First-principles data

Si3TeS2 (P3m1) by rev-vdW-DF2 => magnetization M 0.0 μB per atom
hexagonal Lu5Si3C (#193) by r²SCAN => volume 20 Å3/atom
Sr8AlHf7N16 (C2/m) by r²SCANh => calculated E_gap 0.0 eV
tetragonal Sr2ZnMoO6 (strontium zinc molybdenum oxide) (#87) by an optimally tuned hybrid (PBE-based) => tuned percentage of short-range HF exchange 20.0 %, mean-square spread of the Wannier orbital chosen for optimal tuning 1.35 Å²
hexagonal LuGaO3 (lutetium gallium oxide) (#185) by a search for surface states (r²SCAN) => calculated in-gap extent of unoccupied surface states below the bulk CBM 0.00 eV, calculated extent of occupied surface states into the band gap 0.15 eV, calculated total in-gap energy width of surface states 0.15 eV
chalcopyrite CaGeN2, neutral N vacancy defect (VN) by r²SCAN => total magnetic moment difference (cell with one vacancy minus perfect cell) 1 μ_B
tetragonal Nb2CuSi2 (niobium copper silicide) (#127), (211) slab by r²SCAN => vacuum work function 4.5 eV
orthorhombic TiBiO3Cl (#62) by HSE06 => ΔEf -2.2 eV per atom
triclinic AgAl7W12O48 (silver aluminum tungsten oxide) (#1) by r²SCAN (remark: the magnetic order is undecided) => magnetization M 0.0 μB per atom
4H-silicon carbide (#186), Sb on the Si site (SbSi) by a hydrogen-like model (on r²SCAN's band mass) (remark: a hydrogen-like estimate) => donor ionization energy 0.05 eV, deepest defect energy level (above the VBM or below the CBM, whichever is closer) 0.05 eV
rhombohedral Ba3Ir2O9 (barium iridium oxide) (#166), neutral O vacancy defect (VO), O-rich by r²SCAN => formation energy E_f 2.2 eV
rhombohedral V3N2 (vanadium nitride) (#167) by r²SCAN => ΔEf -1.2 eV per atom
tetragonal magnesium indium telluride (MgIn2Te4) (#82) by r²SCAN+rVV10 => ΔEf -0.6 eV per atom
triclinic Gd3NCl6 (#2) by r²SCAN => ΔEf -2.5 eV per atom
rhombohedral intermetallic CoCu (#166), (02-21) slab by r²SCAN => surface energy 2.2 J/m2
orthorhombic Pt15MoSe16 (platinum molybdenum selenide) (#42) by r²SCAN => shear modulus G 23 GPa, E-modulus 65 GPa
rhombohedral intermetallic MnNi4Ga3 (#166) by r²SCAN => charge-current spin polarization Pj (majority spin positive) 35 %, minimum plasma frequency over all directions 3.95 eV, free-carrier plasma frequency along the direction where it is highest 5.73 eV, product of bulk resistivity and electron mean free path 10.7 10⁻¹⁶ Ω m², product of bulk resistivity and mean free path along the most favourable axis 9.2 10⁻¹⁶ Ω m², ρλ figure of merit along the least favorable axis 15.9 10⁻¹⁶ Ω m²
tetragonal intermetallic WCr2 (#139), (102) slab, ISPIN = 1 by r²SCAN => vacuum work function 4.6 eV
In24IrSi23O72 (C2) by HSE06 => calculated E_gap 2.0 eV
hexagonal Ho6Ni6In6H (holmium nickel indium hydride) (#174), ISPIN = 1 by r²SCAN (remark: 4f levels left out) => calculated E_gap 0.0 eV
tetragonal InCu2BS4 (#82) by the study of doping limits (r²SCAN, against HSE06's band edges) => upper limit of the Fermi level under n-type doping, measured down from the CBM 1.19 eV, Fermi-level limit for hole doping, measured upward from the top of the valence band -0.11 eV, lower of the two doping limits, each measured into the gap from its band edge -0.11 eV
HgMoN2 (P63/mmc), (10-12) surface by r²SCAN+rVV10 => surface energy 2.0 J/m2
rhombohedral InCdAsS (#160) by r²SCANh => magnetization M 0.0 μB per atom
Ga4GeC4 (P63mc), (0001) surface, atoms: as cut by band alignment in G0W0 (on r²SCAN's bands) => quasiparticle ionisation energy (IE) from G_0W_0 3.73 eV, electron affinity χ at the G_0W_0 level 2.15 eV
SrAcCrO4 (I4mm) by r²SCAN => volume 14 Å3/atom
rhombohedral Al4CdAs3PSe (#160) by r²SCAN => ΔEf -0.7 eV per atom
trigonal Hg4Se3S (#154), (11-20) slab by r²SCAN+rVV10 => surface energy 0.4 J/m2
tetragonal intermetallic Ta3MnRu4 (#123), (100) slab by RPBE => DFT-RPBE adsorption energy Ead of molecularly adsorbed H2O -0.64 eV
monoclinic Ba2SnS4 (barium tin sulfide) (#14) by r²SCAN => magnetization M 0.0 μB per atom
tetragonal Sr8As5Cl (#82) by r²SCAN+rVV10 => ΔEf -1.6 eV per atom
tetragonal V2FeGe (vanadium iron germanide) (#131), (100) slab by r²SCAN => surface energy 2.1 J/m2
orthorhombic intermetallic MgTi (#67) by r²SCAN => magnetization M 0.0 μB per atom